Calculated properties

At the r2SCAN meta-GGA level, an Au dopant on a Co site (site 2 of 2) in orthorhombic Co2Si (on 1 of 16 sublattice sites) shows a lattice parameter along the a axis of 4.914 Å, a unit cell dimension b of 3.732 Å, a lattice constant c of 7.071 Å, a mean dopant-site bond length (CN = 13) of 2.612 Å and an atomic volume change ΔΩ/Ω0 of 3.539 %.

According to HISS, an AgBaSF(100) slab [P4/nmm] (film thickness 12.6 Å) has a calculated band gap of 2.77 eV.